compound & system & theory & remark & ⁶⁷Zn quadrupole coupling C_Q (eQV_zz/h) [MHz] & EFG asymmetry parameter η \\
\hline
amorphous InGaZnO₄ & Zn atom (with a share of the trapped electrons; neighbours O at 1.94, 1.96 and 2.09 Å; nearest metal In at 2.66 Å; 1.96 Å from the defect) at an O vacancy (charge 0; the missing O was bonded to 1 In, 2 Ga and 1 Zn; nearest metals In at 1.6 Å, Zn at 2.0 Å, Ga at 2.3 Å, Ga at 2.5 Å and Ga at 2.8 Å) & HSE06 on r2SCAN geometries & such values missed their lab check; a learned potential made the glass & 12.5 & 0.76 \\